Calculated properties

We ran Stillinger-Weber (force field) on trigonal Cd₂HgTe₃ (space group No. 156) and found that its volume per atom is 33.9 Å3/atom.